Simulation summary

gas-phase NO⁺ formation via e⁻ + Co(CO)2(NO)(PH3) → Co(CO)2(PH3) + NO⁺ + 2e⁻
functional: CCSD(T)//ωB97X-D3(BJ)
remark: not checked against measurements; some of this molecule's thresholds have a large triples correction; spin-contaminated
thermochemical threshold energy at 0 K: 11.56 eV

Mo3Al (Pm-3n), structure type Cr3Si, tensile axis ∥ [110], other σij = 0
functional: DFT (r2SCAN)
distance between the Mo-Al neighbours that the load stretches most (at 0% tensile strain): 2.765 Å
distance between the Mo-Al neighbours that the load stretches most (at 1% tensile strain): 2.786 Å
distance between the Mo-Al neighbours that the load stretches most (at 2.5% tensile strain): 2.818 Å
distance between the Mo-Al neighbours that the load stretches most (at 5% tensile strain): 2.872 Å
distance between the Mo-Al neighbours that the load stretches most (at 7.5% tensile strain): 2.926 Å
distance between the Mo-Al neighbours that the load stretches most (at 10% tensile strain): 2.980 Å

A-type lanthanum sesquioxide, Hf_La–Hf_La center, charge +2, on the O site with 4 La at 2.37 to 2.45 Å, atom: O with 2 Hf at 2.22 Å, 4 La at 2.66 to 3.25 Å and 3 O at 2.83 to 2.87 Å, 2.2 Å from the defect
functional: DFT (r2SCAN)
Bader charge of O (ground state): -1.41 e
change in the Bader charge of O (from the perfect crystal): 0.03 e

h-BN (P63/mmc), Be on B's site, net spin 1 μB at charge 0 and 0 μB at charge -1
functional: HISS
remark: such values missed their lab check
relaxation energy (charge 0, from the geometry of charge -1): 0.48 eV
Huang Rhys factor (charge 0, from the geometry of charge -1): 3.7
effective phonon energy (charge 0, along the 0/-1 configuration coordinate): 119 meV
relaxation energy (charge -1, from the geometry of charge 0): 0.57 eV
Huang Rhys factor (charge -1, from the geometry of charge 0): 4.0
effective phonon energy (charge -1, along the 0/-1 configuration coordinate): 134 meV

rock-salt SrO supercell with 2 of its 16 Sr atoms replaced by Ba, disorder modeled by one quasirandom supercell at zero stress
functional: DFT-PBEsol
remark: not checked against measurements
energy relative to 0.875 rock-salt SrO + 0.125 rock-salt BaO: 23.1 meV per formula unit

amorphous InGaZnO_x (In/Ga/Zn molar ratio 2/1/1), In atom (bonded to 5 O and 1 H; to 6 O without the defect; 2.14 Å from the defect) at an O vacancy holding one H (charge +1; as H on metal; the missing O was bonded to 1 In and 2 Ga; nearest metals Ga at 1.7 Å, Ga at 2.2 Å, In at 2.3 Å, In at 3.0 Å and Zn at 3.4 Å)
functional: DFT (r2SCAN)
remark: such values missed their lab check, which had only other elements; a learned potential made the glass
quadrupole coupling C_Q of ¹¹⁵In: -212 MHz
field-gradient asymmetry η: 0.68

a-As2Se3, one He atom, min.-energy site, 1 cell, d(center–nearest atom) = 2.98 Å in pristine glass, min. contact d(He···Se) = 3.08 Å
functional: r²SCAN+rVV10
remark: not checked against measurements; a learned potential made the glass
solution energy (from the free gas, negative if bound): 0.02 eV
zero-point correction to the solution energy: 0.02 eV

amorphous gallium zinc oxide with an atomic Ga:Zn ratio of 2:1, nearest metal to an H on metal at an O vacancy holding one H (charge +1)
functional: HSE06 on r²SCAN geometries
remark: such values missed their lab check; a learned potential made the glass; some sites include a lasting rearrangement of the glass
size of the quadrupole coupling C_Q of ⁷¹Ga (mean over 23 sites where that is Ga): 19.2 MHz
size of the quadrupole coupling C_Q of ⁷¹Ga (lowest of 23 sites where that is Ga): 8.5 MHz
size of the quadrupole coupling C_Q of ⁷¹Ga (highest of 23 sites where that is Ga): 29.3 MHz
scatter (1σ) of the size of the quadrupole coupling C_Q of ⁷¹Ga (over 23 sites where that is Ga): 6.3 MHz
size of the quadrupole coupling C_Q of ⁷¹Ga (mean over the 18 sites where it's bonded to 3 O and 1 H): 20.0 MHz
size of the quadrupole coupling C_Q of ⁷¹Ga (mean over the 5 sites where it's bonded to 4 O and 1 H): 16.1 MHz

reaction of Al(CH3)2I with HI to form Al(CH3)I2 and CH4 in the gas phase
functional: CCSD(T)//ωB97X-D3(BJ)
reaction enthalpy at 298 K: -147.1 kJ/mol

aluminum (111) (clean starting surface, added fluorine coverage 10.9 nm⁻²), recoil ejection of AlF from the surface, AlF with its shared ligands kicked outward normal to the surface, its Al bonded to 6 surface Al atoms and its F atoms making 1 bonds to surface Al, Al 4.28 Å under the uppermost atom, 0.83 nm², 0 K, one run at 4.375 eV recoil
functional: r²SCAN molecular dynamics
kinetic energy of the AlF along the normal (at 220.71 fs): 0.18 eV
kinetic energy of the AlF along the normal (at 282.82 fs): 0.14 eV
kinetic energy of the AlF along the normal (at 351.47 fs): 0.11 eV
kinetic energy of the AlF along the normal (at 429.93 fs): 0.09 eV

reaction Ru(CH2CHCHCH2)(PhEt)* → Ru(PhEt)* + CH2CHCHCH2* on Ru(0001) precovered with 5.0 O per nm², 1.59 nm² cell, PhEt: ethylbenzene
functional: harmonic transition-state theory on optB88-vdW//rev-vdW-DF2
remark: the same calculation in rev-vdW-DF2 missed its lab check on clean surfaces' barriers; a pose with a barely broken bond is lower; an adsorbed state may be short-lived; the barrier may be far too high, as the path may not begin at the reactant's lowest pose; DFT didn't follow the whole path; may be too fast, as any rise to the separated fragments isn't counted
log10 of the forward rate constant in s⁻¹ (200 °C): 3.8
log10 of the forward rate constant in s⁻¹ (300 °C): 5.6
log10 of the forward rate constant in s⁻¹ (400 °C): 6.9

amorphous InGaZnO_x (In/Ga/Zn molar ratio 3/2/1), O atom (bonded to 2 Ga and 1 Zn; 3.06 Å from the defect) at an O vacancy (charge +2; the missing O was bonded to 2 In, 1 Ga and 1 Zn; nearest metals In at 2.5 Å, Zn at 2.5 Å, In at 2.6 Å, Ga at 3.1 Å and Ga at 3.1 Å)
functional: DFT (r2SCAN)
remark: not checked against measurements; a learned potential made the glass; without the cell's charged background, about 0.2 eV higher per unit of positive charge; with the core hole its sign may differ
initial-state O 1s binding-energy shift (relative to its element's mean in the defect-free film): -0.67 eV
initial-state O 1s binding-energy shift (relative to the same atom without the defect): -0.14 eV

TiSi2 (Cmcm), Ag migration by the vacancy mechanism, on Si's site, paired with a vacancy of Si, axes a < c < b
functional: RPBE on r²SCAN geometries
remark: the same calculation in r2SCAN missed its lab check
activation energy of diffusion at a fixed vacancy concentration: 0.85 eV

CHCCHCC adsorbate on the Al/Ru-terminated RuAl(110) facet
functional: optB88-vdW//rev-vdW-DF2
remark: the same calculation in rev-vdW-DF2 missed its lab check
formation energy (against CH4(g) and H2(g)): 6.00 eV

As_S-doped HfS2 (P-3m1) at 2.08% site fraction, 6.2×10²⁰ As/cm³, layered bulk, periodic dopants (q = 0), undoped r2SCAN+rVV10 cell, w/o SOC
functional: r²SCAN on r²SCAN+rVV10 geometries
remark: not checked against measurements
magnetic moment per dopant: 1 μB
magnetic moment on As: 0.28 μB
magnetic moment on As's neighbors: 0.05 μB

the gas-phase ligand exchange SiH(CH3)3 + SiH3N(CH3)2 → SiH(CH3)2(N(CH3)2) + SiH3CH3
functional: r²SCAN-D4//ωB97X-D3(BJ)
remark: not checked against measurements
reaction enthalpy at 298 K: -6.2 kJ/mol

Ge(110) surface with every top-layer atom capped by a single H, recoil ejection of H from the surface, 1.36 nm² slab at 0 K, outermost H launched along the outward normal, 1 bond to substrate Ge
functional: DFT (r2SCAN)
length of its H-Ge bond to the surface (before the kick): 1.55 Å
Bader charge of the kicked H (before the kick): -0.28 e

B1 magnesium monoxide, Sc_Mg–V_O center, charge 0, spin 1/2, about C2v symmetry, nucleus: O with 6 Mg at 2.07 to 2.11 Å, 4.61 Å from the atom with the most spin, mean of 2 alike
functional: hybrid DFT (HSE06)
isotropic ¹⁷O hyperfine coupling a: 4.26 MHz
axial ¹⁷O hyperfine coupling b (A∥ = a + 2b): 0.28 MHz
quadrupole coupling eQVzz/h of ¹⁷O: -0.11 MHz
net spin on the atom (in its Voronoi cell): -0.003 electrons
net p spin on the atom (in its PAW sphere): -0.002 electrons

C at the coincidence interface of W(001) with TiN(001), one solute atom per 0.80 nm², matched at 8:9 surface cells, rotated by 45°, TiN strained by -0.2% and -0.2%
functional: DFT (r2SCAN)
remark: this method missed its lab check; an idealized interface, with no sites tried inside the TiN
Rice-Wang change in the work of separation per solute atom (negative if embrittling) (solute on the TiN fracture surface): 2.79 eV
change in the work of separation per area (solute on the TiN fracture surface): 0.56 J/m²

Ta + Hg system (two neutral atoms in free space), lowest-energy electronic solution found, head-on encounter, energy as ECM
functional: scalar-relativistic CCSD(T)
remark: not checked against measurements; lacks spin-orbit coupling, which matters here
distance of closest approach (at 1 eV): 2.336 Å
distance of closest approach (at 30 eV): 1.559 Å
distance of closest approach (at 100 eV): 1.261 Å

amorphous indium gallium oxide with an atomic In:Ga ratio of 3:1, O atom (bonded to 3 In; 1.93 Å from the defect) at interstitial H (charge -1; as a hydroxyl; nearest metals In at 2.4 Å, Ga at 2.6 Å, In at 2.6 Å, In at 2.7 Å and In at 2.8 Å)
functional: DFT (r2SCAN)
remark: such values missed their lab check; a learned potential made the glass; it may ionize in a larger cell; metals trap two of the electrons, and in HSE06 such forms are almost never as stable as charge +1
quadrupole coupling C_Q of ¹⁷O: 4.69 MHz
field-gradient asymmetry η: 0.68

gas-phase addition Mo((CH3)3CN)2Cl2 + H2O → Mo((CH3)3CNH)((CH3)3CN)(OH)Cl2
functional: PW6B95-D3(BJ)//ωB97X-D3(BJ)
remark: not checked against measurements
reaction enthalpy at 298 K: -40.4 kJ/mol

2H-tungsten(IV) selenide, Nb_W–H_i center, 2H polytype, at the measured lattice, charge 0, C2v symmetry, local vibrational mode: the 2nd highest of 4
functional: DFT-PBEsol
harmonic wavenumber: 1359 cm-1

Sb-substituted wurtzite AlN (4.17% cation-site substitution), cell and ions relaxed to zero stress, single Al46Sb2N48 SQS cell
functional: HSE06 on r²SCAN+rVV10 geometries
remark: this method missed its lab check
calculated band gap (counting any defect levels): 3.0 eV